Calculated properties

When BaLuCuS3 (space group Cmcm) (temperature: 300) is calculated with Boltzmann equation in PET-MAD, on a structure that the potential relaxed and DFT didn't, the MLIP-BTE ⟨κ_lat⟩ at 300 K is 3.16 W m-1 K-1, the lattice thermal conductivity along the most conductive direction at 300 K from the Boltzmann transport equation with a machine-learned potential is 4.74 W m-1 K-1, the lowest directional lattice thermal conductivity at 300 K from the Boltzmann transport equation with a machine-learning interatomic potential is 2.04 W m-1 K-1, the κL anisotropy (max/min) at 300 K from the phonon BTE with an ML potential is 2.32, the Tr(κL)/3 of the isotope-pure crystal at 300 K from the phonon Boltzmann equation with an ML interatomic potential is 3.19 W m-1 K-1 and the mean relative phonon linewidth at 300 K (BTE, machine-learning potential) is 1.7 %.

We ran Boltzmann equation in PET-MAD, on a structure that the potential relaxed and DFT didn't on MoP3S2 (space group P-3m1) (temperature: 300) and found that its MLIP-BTE ⟨κ_lat⟩ at 300 K is 56.27 W m-1 K-1, its Tr(κL)/3 of the isotope-pure crystal at 300 K from the phonon Boltzmann equation with an ML interatomic potential is 61.54 W m-1 K-1, its mean relative phonon linewidth at 300 K (BTE, machine-learning potential) is 0.4 %, its off-diagonal fraction κOD/κL at 300 K (phonon Boltzmann transport, MLFF) is 0.0 %, its Γ_4ph/Γ_total of heat-carrying modes (300 K, BTE, ML potential) is 8 % and its phonon mean free path at 50% cumulative lattice thermal conductivity at 300 K (BTE, machine-learning potential) is 128.6 nm.

We ran Boltzmann equation in PET-MAD, on a structure that the potential relaxed and DFT didn't on hexagonal KZnAs (space group P6_3/mmc, No. 194) (temperature: 300) and found that its MLIP-BTE ⟨κ_lat⟩ at 300 K is 4.62 W m-1 K-1, its lattice thermal conductivity along the most conductive direction at 300 K from the Boltzmann transport equation with a machine-learned potential is 6.15 W m-1 K-1, its lowest directional lattice thermal conductivity at 300 K from the Boltzmann transport equation with a machine-learning interatomic potential is 1.56 W m-1 K-1, its κL anisotropy (max/min) at 300 K from the phonon BTE with an ML potential is 3.93, its Tr(κL)/3 of the isotope-pure crystal at 300 K from the phonon Boltzmann equation with an ML interatomic potential is 4.71 W m-1 K-1 and its mean relative phonon linewidth at 300 K (BTE, machine-learning potential) is 1.5 %.

When tetragonal Ba5Te4Se (space group I4/m, No. 87) (temperature: 300) is calculated with Boltzmann equation in PET-OMat (on a structure that the potential relaxed and DFT didn't), the MLIP-BTE ⟨κ_lat⟩ at 300 K is 2.70 W m-1 K-1, the lattice thermal conductivity along the most conductive direction at 300 K from the Boltzmann transport equation with a machine-learned potential is 2.80 W m-1 K-1, the lowest directional lattice thermal conductivity at 300 K from the Boltzmann transport equation with a machine-learning interatomic potential is 2.70 W m-1 K-1, the κL anisotropy (max/min) at 300 K from the phonon BTE with an ML potential is 1.04, the Tr(κL)/3 of the isotope-pure crystal at 300 K from the phonon Boltzmann equation with an ML interatomic potential is 2.80 W m-1 K-1 and the mean relative phonon linewidth at 300 K (BTE, machine-learning potential) is 1.8 %.

When hexagonal GaAsO3 (space group P6_322, No. 182) (temperature: 300) is calculated with Boltzmann equation in PET-MAD, on a structure that the potential relaxed and DFT didn't, the MLIP-BTE ⟨κ_lat⟩ at 300 K is 11.70 W m-1 K-1, the lattice thermal conductivity along the most conductive direction at 300 K from the Boltzmann transport equation with a machine-learned potential is 16.97 W m-1 K-1, the lowest directional lattice thermal conductivity at 300 K from the Boltzmann transport equation with a machine-learning interatomic potential is 1.17 W m-1 K-1, the κL anisotropy (max/min) at 300 K from the phonon BTE with an ML potential is 14.44, the Tr(κL)/3 of the isotope-pure crystal at 300 K from the phonon Boltzmann equation with an ML interatomic potential is 11.82 W m-1 K-1 and the mean relative phonon linewidth at 300 K (BTE, machine-learning potential) is 1.8 %.